1. Pd3ScO4 (Pm-3n): DFT (r2SCAN) formation energy per atom -1.26 eV atom⁻¹
2. orthorhombic CaCdSb2 (Imm2): r2SCAN+rVV10 formation energy per atom -0.61 eV atom⁻¹
3. orthorhombic Ba2LaInSe5 (Cmc21): r2SCAN+rVV10 (remark: the crystal is unstable) ΔE for loss of solid elemental Se 1.28 eV per Se atom
4. rhombohedral YHBr (R-3m): r2SCAN+rVV10 formation energy per atom -1.46 eV atom⁻¹